Calculated properties

With PBEsol, we obtain for the Σ43 (335)[1-10] symmetric tilt grain boundary in rock-salt TiN (remark: not checked against measurements) a grain boundary energy of 2.634 J/m².
With r2SCAN, we obtain for the Σ55 (9-52)[11-2] symmetric tilt grain boundary in fcc Cu (remark: this method missed its lab check) a grain boundary energy of 0.872 J/m² and an excess volume per area of 0.29 Å.
With PBEsol, we obtain for the (10-13) twin boundary in WC-type MoP (remark: not checked against measurements) a grain boundary energy of 1.474 J/m².
Calculations on the Σ57 (558)[1-10] symmetric tilt grain boundary in bcc Nb with r2SCAN (remark: this method missed its lab check) yield a grain boundary energy of 0.798 J/m² and an excess volume per area of 0.06 Å.